First-principles data

| compound | symmetry | case | theory | remark | result | measured |
|---|---|---|---|---|---|---|
| Mg6AlB3S12 | Pm | - | DFT-PBE | - | V/N 19 Å^3/atom | - |
| GeSn3PO7 | P1 | close pair | DFT-PBEsol | doubtful: it includes the strain energy of another functional's geometry | defect pairing energy (negative when pairing is favourable) -2.301 eV | - |
| TaNb2CN2 | Immm | (001) surface plane, 18.9 Å film | PET-MAD-S 1.6 (machine-learned potential) | - | E_surf 1.8 J/m^2 | - |
| Pb3ZrHfSnO9 | Cm | - | DFT-PBEsol | - | density 9.013 g/cm3; average nearest-neighbor distance 2.109 Å; unit-cell edge length a 10.22 Å; lattice parameter b 5.822 Å; unit-cell edge length c 7.147 Å; β angle of the conventional unit cell 90.61 deg | - |
| alumina (Al2O3) | - | (0001) thin film, about 9 Å thick, with In for the outermost Al | DFT-PBEsol | - | ionisation energy 4.6 eV | - |
| NbSiC2 | R3m | - | SevenNet-l3i5 (machine-learned potential) | without LO-TO splitting | highest Γ-point phonon frequency 728 cm-1 | - |
| YScTaNbO8 | P2 | - | HSEsol | - | calculated electronic band gap 5.3 eV | - |
| Cd3ZnSe4 | Cm | (010) surface, 6.3 Å film | PBEsol+D3(BJ) | doubtful: it includes the strain energy of another functional's geometry | E_surf 0.6 J/m^2 | - |
| rutile tin dioxide | - | (001) surface plane, 8.0 Å film | DFT-PBE | - | E_vac − E_CBM 5.8 eV | SnO2 (P42/mnm): electron affinity 4.9 eV |
| AgCu2Sn | P-6m2 | - | DFT-PBEsol | - | average DOS within approximately ±0.2 eV of the Fermi level 0.408 states/eV per atom; mean Fermi speed 9.483 10⁵ m/s | - |
| Fe2PtNi | Pmmm | - | EAM (force field) | - | Voigt–Reuss–Hill shear modulus 42.60 GPa; isotropic Young's modulus in the Voigt–Reuss–Hill (VRH) scheme 117.8 GPa; VRH Poisson's ratio 0.382; v_L (polycrystal) 4.176 km s⁻¹; speed of sound (shear waves, polycrystal) 1.822 km s⁻¹; Θ_D (elastic) 268.9 K | - |
| Hf2MoWO10 | Cm | - | DFT-PBEsol | - | directionally averaged hole effective mass (harmonic mean) 2.019 m0; Γ-point frequency of the computational cell's topmost phonon branch 975.7 cm-1 | - |
| ZnCdS2 | P-4m2 | - | DFT-PBEsol | - | density 4.605 g/cm3; average nearest-neighbor distance 2.381 Å; average distance from Cd to its 4 nearest neighbors 2.506 Å; average distance from Zn to its 4 nearest neighbors 2.339 Å | - |
| Bi3SbSeTe5 | Cm | (010) surface plane, 6.5 Å film | PBE+D3 | doubtful: the cell's symmetry or starting geometry may have kept it from a lower structure | ionisation energy 4.8 eV | - |
| In4GaP5 | Imm2 | (100) surface plane, 8.2 Å film | PBEsol+D3(BJ) | doubtful: it includes the strain energy of another functional's geometry | E_surf 1.0 J/m^2 | - |
| Ti2Nb2C3N | I4/mmm | - | PET-MAD-S 1.6 (machine-learned potential) | - | incompressibility 255 GPa | - |